r2SCAN+U+rVV10 predicts that tetragonal TiCl2F [P4_2/mmc, no. 131] has a formation enthalpy of -2.50 eV/atom.

r2SCAN predicts that Ag2ZnSiO4 [Pc] has a formation enthalpy of -1.60 eV/atom.